According to r2SCAN, NbRu4Al3 in Pmmm has a cell volume per atom of 13.9 Å3/atom. At the r²SCAN+U+rVV10 level, CsV2I8 in P-1 shows a cell volume per atom of 42.1 Å3/atom. At the r²SCAN+rVV10 level, YMnBr in P-3m1 shows a cell volume per atom of 25.1 Å3/atom. At the r2SCAN level, Sr2LuRhO6 in P2_1/c shows a cell volume per atom of 13.3 Å3/atom. At the r2SCAN level, Y3Fe13B2 in P6/mmm shows a cell volume per atom of 13.7 Å3/atom. At the r²SCAN+rVV10 level, MgCdSe2 in Cm shows a cell volume per atom of 27.2 Å3/atom. According to r2SCAN, Hf2TaZn in P4/mmm has a cell volume per atom of 19.2 Å3/atom. At the r2SCAN level, Ti2VPt9 in P4/mmm shows a cell volume per atom of 15.0 Å3/atom. According to r²SCAN+U, Li8Mn2Pd2O11 in P1 has a cell volume per atom of 9.0 Å3/atom. At the r2SCAN level, NbRh4Ga5 in P4/mmm shows a cell volume per atom of 14.1 Å3/atom. According to r2SCAN, LiGeSe in R-3m has a cell volume per atom of 22.5 Å3/atom. According to r2SCAN, FeRh2Ir in Cmmm has a cell volume per atom of 13.6 Å3/atom. At the r2SCAN level, Zn4CrSe5 in Cm shows a cell volume per atom of 23.1 Å3/atom. According to r²SCAN+rVV10, Ba6As2PO in P2_1/c has a cell volume per atom of 34.2 Å3/atom. According to r2SCAN, Co8Ge in I4/mmm has a cell volume per atom of 11.2 Å3/atom. At the r²SCAN+rVV10 level, C16H9MnO6 in P-1 shows a cell volume per atom of 10.6 Å3/atom.